First-principles data

1. Au3Ag3Al2 (P-62m): PET-OMAD-S (machine-learned potential) lowest ω_opt(Γ) (< 0 if imaginary) 52.26 cm-1